First-principles data

| Compound | Space group | Method | Total magnetic moment per atom [μ_B/atom] | experiment |
|---|---|---|---|---|
| Bi2Mg4O9 | P3c1 | HSE06 | 0.0 | - |
| zirconium tritelluride | P21/m, No. 11 | rev-vdW-DF2 | 0.0 | - |
| Fe5B6 | Cmmm | r2SCAN+rVV10 | 0.8 | - |
| Sc2OsZn | Fm-3m, No. 225 | r²SCAN | 0.0 | - |
| K2AuBi | Cmcm, No. 63 | r2SCAN+rVV10 | 0.0 | - |
| pyrochlore Lu2V2O7 | Fd-3m, No. 227 | r2SCANh | 0.2 | saturation moment per atom = 0.169 μB (pyrochlore, 4.2 K) |
| Y5Nb2O12 | C2/m, No. 12 | r2SCAN+rVV10 | 0.0 | - |
| Y2HfN | Immm, No. 71 | r²SCAN | 0.0 | - |